* Tl2SrTiSe4 (012) (space group P2_12_12): r2SCAN+rVV10 surface energy σ 0.39 J m⁻²
* Pb8Ti8O23 (20-3) (space group Pm): r2SCAN+U (remark: may be polar) surface energy σ 0.86 J m⁻²
* Mg3GaN (221) (space group Pm-3m): PBEsol surface energy σ 1.10 J m⁻²
* Ag6SiO4(SO4) (space group I4_1/amd), (112)-oriented surface: r2SCAN+rVV10 surface energy σ 0.76 J m⁻²